Computed values

ferroelectric o-phase (Pca21) HfO2 (001) layer between two grounded W (110) contacts, 8 cation planes thick, bcc W strained to fit the film, abrupt single-domain model, polarization counted from cubic fluorite, with 1 O added for each outermost cation at its top interface, polarized away from the top interface by PBEsol with a finer k-mesh on r2SCAN+rVV10 geometries (remark: not checked against measurements; includes any change in the interface's reconstruction) → energy change from the stoichiometric interface (relative to O2 at 0 K, uncorrected) -3.89 eV per O added
(2×1) dimer reconstruction of silicon (100) bearing one chemisorbed hydrogen atom on each dimer atom, reaction Si-H* + La(iPrCp)3 → Si-La(iPrCp)2* + iPrCpH (ligand exchange on a hydrogen-ended surface), simulation box cross-sectional area: 1.18 nm2 by HSE06-D3(BJ)//r2SCAN+rVV10 (remark: its k-points omit Γ, so the gap may be too wide) → calculated gap of the thin slab with its surface states (before the step) 2.12 eV, highest occupied level of the slab (before the step, relative to vacuum) -5.50 eV, lowest unoccupied level of the slab (before the step, relative to vacuum) -3.38 eV, calculated gap of the thin slab with its surface states (after the step, with any gaseous product gone) 2.01 eV, highest occupied level of the slab (after the step, with any gaseous product gone, relative to vacuum) -4.72 eV, lowest unoccupied level of the slab (after the step, with any gaseous product gone, relative to vacuum) -2.71 eV
O vacancy with 2 N in place of 2 O beside it near the interface of monoclinic HfO2(001) on amorphous SiO2, 0.2 Å from interface 1, on the monoclinic HfO2 side by DFT-HSE06 (remark: one site in one model; shallow levels aren't counted; involves a charge at which two N have bonded as N2 or its anion; the defect moves or rebonds away from this site; includes a wider rearrangement of the stack; its depth differs with its charge) → stable charge with the Fermi level at the VBM of monoclinic HfO2 6 e, stable charge with the Fermi level at the CBM of monoclinic HfO2 -2 e
MgZnO2 (Pmc21) with F on 1.56% of the O sites (6.6×10²⁰ cm⁻³), ordered alloy, periodic array of neutral dopants, site beside 2 Mg and 2 Zn, at the undoped r2SCAN lattice, site symmetry m, no spin-orbit coupling by LAK on r2SCAN geometries (remark: the same calculation in HSE06 missed its lab check; another form is close in energy, and other methods may prefer it) → calculated change in the band gap (undoped host with as many electrons in jellium) -0.004 eV, rise of the absorption edge (undoped host with as many electrons in jellium) 0.742 eV, optical effective mass (undoped host with as many electrons in jellium) 0.440 m_e, unscreened plasma energy (undoped host with as many electrons in jellium) 1.44 eV
solid C24H43O5Sb (SMILES CC[O][Sb]12([O]C(C(C)(C)C)=CC(C(C)(C)C)=[O+]1)[O]C(C(C)(C)C)=C[C-](C(C)(C)C)[O]2), crystalline molecular solid, C2/c, 4 formula units per primitive unit cell, crystallographic disorder removed in the model by r2SCAN-D4//rev-vdW-DF2 (remark: the same calculation in rev-vdW-DF2 missed its lab check on differences between like compounds) → static sublimation energy (no vibrations) 126.8 kJ/mol, sublimation enthalpy at 298 K (estimated as the static energy minus 2RT) 121.9 kJ/mol, D4 dispersion part of the static sublimation energy 96.1 kJ/mol
gaseous MoH(CO), name: carbonylhydridomolybdenum by binary-encounter-Bethe (BEB) theory on G0W0 levels//ωB97X-D3(BJ) (remark: not checked against measurements) → total electron-impact ionization cross section at 10 eV 0.584 Å², total electron-impact ionization cross section at 12 eV 1.71 Å², total electron-impact ionization cross section at 15 eV 3.16 Å², total electron-impact ionization cross section at 20 eV 5.15 Å², total electron-impact ionization cross section at 30 eV 7.74 Å², total electron-impact ionization cross section at 50 eV 9.53 Å²
cubic AlAs, defect pair of a Si substitutional on Al and a Si substitutional on Al, charge 0, Cs symmetry, atom: the defect's Si with the longer distance to its nearest As, with 3 As and 3 Al as neighbours by DFT-r2SCAN (remark: the defect has a further local mode, which wasn't calculated) → single-atom (Einstein) wavenumber (stiffest axis, with all other atoms held) 327 cm-1, single-atom (Einstein) wavenumber (middle axis, with all other atoms held) 326 cm-1, single-atom (Einstein) wavenumber (softest axis, with all other atoms held) 224 cm-1
the fourth intermediate in the aqueous cleavage of the Si-N bond of SiF3-NHSiH3 (a cluster model of silicon nitride) by H3PO4, 4 further explicit waters, etchant at 1 mol/L, associative path; at this point: adduct by B3LYP-D4/C-PCM → Si-N distance (bond to the leaving group) 1.962 Å
the reaction H2* → 2 H* on Ru(0001) precovered with 2.5 (MeCp) per nm², 1.59 nm² cell by r2SCAN+rVV10//rev-vdW-DF2 (remark: the same calculation in rev-vdW-DF2 missed its lab check on clean surfaces' barriers; the clean surface's cell may differ in width) → energy of the transition state less that on the clean surface, both relative to the gas 0.14 eV
HfI4/HfN(100) with mixed Hf/N termination by RPBE//rev-vdW-DF2 (remark: the same calculation in rev-vdW-DF2 missed its lab check on binding energies) → harmonic free energy of adsorption at 10 Pa (200 °C) -1.25 eV, harmonic free energy of adsorption at 10 Pa (300 °C) -0.95 eV, harmonic free energy of adsorption at 10 Pa (400 °C) -0.66 eV
amorphous 10:1:1 indium-gallium-zinc oxide, H atom (neighbours In at 1.78 Å (which has 5 O); nearest O at 2.63 and 2.71 Å) at an O vacancy holding one H (charge -1; as H on metal; the missing O was bonded to 4 In; nearest metals In at 1.7 Å, In at 1.9 Å, In at 2.6 Å, In at 2.6 Å and In at 4.0 Å) by HSE06 on r2SCAN geometries (remark: such values missed their lab check, which had only other elements; a learned potential made the glass; it may ionize in a larger cell; metals trap two of the electrons, and in HSE06 such forms are almost never as stable as charge +1) → quadrupole coupling C_Q of ²H 0.051 MHz, field-gradient asymmetry η 0.09
Sb replacing Si at the coincidence-lattice interface between Si-terminated NiSi2(111) and Ta-terminated TaN(0001) in the WC structure, solute replacing the most open Si atom, one per 0.88 nm², 7:12 surface-cell coincidence, 10.9° rotation, strain on TaN -1% and -1% by DFT-r2SCAN (remark: not checked against measurements; an idealized interface, with no sites tried inside the TaN) → segregation energy from a substitutional site in bulk NiSi2 (negative if bound) -0.61 eV
the aqueous cleavage of the Si-H bond of Si(SiH3)(OH)2-H (a cluster model of silicon) by acid hydrolysis with H3O⁺, 3 further explicit waters, etchant at 1 mol/L, direct path with no adduct by PBE0-D3(BJ)/SMD//B3LYP-D4 (remark: this method missed its lab check; probably too high, as the hydronium must stay beside the bond) → Gibbs energy barrier at 25 °C (largest rise from the reactants or any minimum reached first) 104.5 kJ/mol, log10 of the Eyring rate per bond in s⁻¹ (25 °C, 1 mol/L of etchant) -5.5
wurtzite AlN, defect pair of a Ti substitutional on Al and a Ga substitutional on Al, charge 0, spin 1/2, about C1 symmetry, nucleus: Al with 4 N at 1.88 to 1.90 Å, 3.03 Å from the atom with the most spin by PBEsol on HSE06 geometries → quadrupole coupling eQVzz/h of ²⁷Al -1.50 MHz, net spin on the atom (in its Voronoi cell) 0.007 electrons
gaseous WMe4, name: tetramethyltungsten by binary-encounter-Bethe (BEB) theory on G0W0 levels//ωB97X-D3(BJ) (remark: not checked against measurements) → peak total electron-impact ionization cross section 20.7 Å², electron energy at the peak of the ionization cross section 66 eV
an O vacancy holding two H in amorphous In-Ga-Zn oxide (In:Ga:Zn = 1:3:6), mean over sites by DD-PBE0 + transition-state theory with r2SCAN prefactors (remark: a learned potential made the glass; not checked against measurements; a larger cell would probably lower r2SCAN's barrier at some sites) → log10 of the lowest-barrier hop's rate per second (charge 0, from two H on metals to H2, at 100 °C) -3.3, log10 of the lowest-barrier hop's rate per second (charge 0, from two H on metals to H2, at 250 °C) 1.4, log10 of the lowest-barrier hop's rate per second (charge 0, from two H on metals to H2, at 400 °C) 4.1
terbium-doped ZrO2 in the polar Pca2_1 phase, Tb on 12.5% of cation sites with compensating V_O on 3.12% of O sites, zero external stress, random alloy modelled by one Zr28Tb4O62 SQS by HSE06 on r2SCAN+rVV10 geometries (remark: not checked against measurements; a more distorted form of the stress-free polar phase is lower; 4f levels left out) → calculated band gap (counting any defect levels) 4.99 eV
t-phase Hf0.75Zr0.25O2 (P42/nmc) with 6.25% Ca (cation-site basis) and 3.12% compensating O vacancies (O-site basis), zero external stress, random alloy modelled by one Hf23Zr7Ca2O62 SQS by r2SCAN+rVV10 (remark: the tetragonal cell is distorted, and is tetragonal only on average) → mean Born effective charge of Ca 2.54 e, mean Born effective charge of Hf 5.20 e, mean Born effective charge of Zr 5.30 e, mean Born effective charge of O -2.61 e
ordered Hf0.5Zr0.5O2 [Pc], defect pair of a Si substitutional on Hf and a La substitutional on Zr, polar orthorhombic phase, Hf and Zr in alternate (001) planes, charge 0, spin 1/2, about C1 symmetry, nucleus: O with 1 Si at 1.70 Å, 2 Zr at 2.27 to 2.41 Å and 1 Hf at 2.71 Å, 2.59 Å from the atom with the most spin by r2SCAN on HSE06 geometries (remark: a lower, rearranged state exists) → quadrupole coupling eQVzz/h of ¹⁷O -3.91 MHz, net spin on the atom (in its Voronoi cell) 0.023 electrons
P42/nmc Hf0.5Zr0.5O2 containing 3.12 cation% Sr, compensating O vacancies on 1.56% and further uncompensated O vacancies on 1.56% of the O sites, zero external stress, random alloy modelled by one Zr16Hf15SrO62 SQS by DFT-r2SCAN (remark: not checked against measurements; the tetragonal cell is distorted, and is tetragonal only on average) → shortest edge of the pseudocubic cell 5.105 Å, middle edge of the pseudocubic cell 5.108 Å, longest edge of the pseudocubic cell 5.182 Å
β-ZrF4(100) with one added ZrF4 unit, reaction Zr* + 4 F* + H2O(g) → ZrF3(OH)(g) + HF(g) at the added Zr atom (originally bonded to 6 F), 1.54 nm² cell by HSE06-D3(BJ)//r2SCAN+rVV10 (remark: r2SCAN+rVV10 missed its lab check on which materials etch) → overall reaction energy per atom removed 2.11 eV
theta-Al2O3, N interstitial, in the lowest-energy configuration along its migration path by DFT-r2SCAN (remark: not checked against measurements) → lowest principal value of the elastic dipole (positive if it expands the crystal) (charge -1, Fermi level at the valence band top) 4.8 eV, middle principal value of the elastic dipole (positive if it expands the crystal) (charge -1, Fermi level at the valence band top) 10.2 eV, highest principal value of the elastic dipole (positive if it expands the crystal) (charge -1, Fermi level at the valence band top) 21.3 eV
4H-SiC:Mg (P63mc, 1.56% of C sites, [Mg] = 7.6×10²⁰ cm⁻³), periodic array of neutral dopants, hexagonal site beside 4 Si, at the undoped r2SCAN lattice, site symmetry m, no SOC by DFT-r2SCAN (remark: not checked against measurements; another form is close in energy, and other methods may prefer it) → calculated mean energy of the third-lowest minority-spin impurity band in the gap (above the valence band edge) 2.62 eV, calculated bottom of the third-lowest minority-spin impurity band in the gap (above the valence band edge) 2.48 eV, calculated top of the third-lowest minority-spin impurity band in the gap (above the valence band edge) 2.81 eV, filling of the third-lowest minority-spin impurity band in the gap 0.0 %, share on Mg of the third-lowest minority-spin impurity band in the gap 8 %, share on Mg's neighbors of the third-lowest minority-spin impurity band in the gap 41 %
HfO2 [Pca2_1], defect pair of an O monovacancy and a Sc substitutional on Hf, global-minimum configuration found for each charge state by DFT-r2SCAN (remark: not checked against measurements) → lowest principal value of the elastic dipole (positive if it expands the crystal) (charge +1, Fermi level at the valence band top) -5.2 eV, middle principal value of the elastic dipole (positive if it expands the crystal) (charge +1, Fermi level at the valence band top) 2.1 eV, highest principal value of the elastic dipole (positive if it expands the crystal) (charge +1, Fermi level at the valence band top) 4.5 eV
bare GaN(10-10), N atom (in C6H16NSi; bonded to 2 C and Si, and to Ga of the surface) of reacted SiH3(NiPr2) (split into C6H16NSi (on Ga and N) and H (on Ga)), coverage 1.01 per nm² by HSE06 ΔSCF on r2SCAN+rVV10 geometries (remark: its lab check passed, but had no case like this; other products may be lower) → core-level N 1s binding energy (from the vacuum level of the adsorbate-free surface, calibrated to one measured line) 404.46 eV, core-level N 1s binding-energy shift (relative to the substrate's own line) 2.67 eV
thermal ALD Ir on Ir(111), pulse sequence Ir(CH2CHCH2)(CO)3 → O3 → H2, doses: 10 Pa for 2 s then 100 Pa for 10 s then 100 Pa for 10 s, with 5 s purges by a mean-field microkinetic model on optB88-vdW//rev-vdW-DF2 (worse than guessing on published processes) (remark: this model missed its lab check; the model has no sink for the precursor's carbon, so any that stays limits growth; self-limited growth; growth that counts as self-limited may still rise with the dose) → net Ir growth per cycle (200 °C) 14 atoms/nm²
bare (111)-oriented rhodium surface, Mo atom (bonded to 5 Cl, and to 3 Rh of the surface) of intact adsorbed MoCl5, surface coverage 1.01 nm⁻² by RPBE ΔSCF on r2SCAN+rVV10 geometries (remark: not checked against measurements; includes a rearrangement of the slab; about the mean of a spin-split line; less sure for a transition metal in a compound) → core-level Mo 3d5/2 binding-energy shift (relative to Mo bonded to 6 C in gaseous hexacarbonylmolybdenum, after adding the adsorbate-free surface's work function) -1.14 eV
Si2N2O [Cmc2_1], defect pair of a P substitutional on Si and a C substitutional on N, charge -1, spin 1/2, about C1 symmetry, nucleus: N with 2 Si at 1.72 to 1.73 Å and 1 P at 1.74 Å, 1.74 Å from the atom with the most spin by r2SCAN on HSE06 geometries (remark: this charge is never the stable one; in a test radical the isotropic part was over 25% off the all-electron value) → isotropic ¹⁴N hyperfine coupling a 26.3 MHz, axial ¹⁴N hyperfine coupling b (A∥ = a + 2b) 1.50 MHz
alpha-quartz SiO2 [P3_221], defect pair of a Hf substitutional on Si and a C substitutional on Si, charge +1, spin 1/2, about C1 symmetry, nucleus: Si with 4 O at 1.59 to 1.68 Å, 1.68 Å from the atom with the most spin by DFT-HSE06 (remark: the isotropic part lacks core polarization) → isotropic ²⁹Si hyperfine coupling a 37.7 MHz, axial ²⁹Si hyperfine coupling b (A∥ = a + 2b) -0.93 MHz
amorphous 3:2:1 indium-gallium-zinc oxide, O atom (bonded to 2 In and 1 Ga; to 3 In and 1 Ga without the defect; 3.87 Å from the defect) at an O vacancy holding one H (charge -1; as H on metal; the missing O was bonded to 3 In; nearest metals In at 1.9 Å, In at 2.0 Å, In at 2.4 Å, In at 3.0 Å and Ga at 3.5 Å) by DFT-r2SCAN (remark: such values missed their lab check; a learned potential made the glass; metals trap two of the electrons, and in HSE06 such forms are almost never as stable as charge +1) → quadrupole coupling C_Q of ¹⁷O 5.93 MHz, field-gradient asymmetry η 0.42
binding of C2H4O2 to [MoO(OH)3(H2O)] in water to give [MoO(C2H3O2)(OH)2(H2O)2], ligand, in any protonation state: acetate by r2SCAN-D4/SMD//B3LYP-D4 with no outer waters (remark: not checked against measurements, and ωB97M-V/SMD's mean absolute error on binding constants is 9.3 log units) → log10 of the equilibrium constant at 25 °C 0.3
BH2Br + H2 → BH3 + HBr (gas-phase protonolysis) by r2SCAN-D4//ωB97X-D3(BJ) → reaction enthalpy at 298 K 84.9 kJ/mol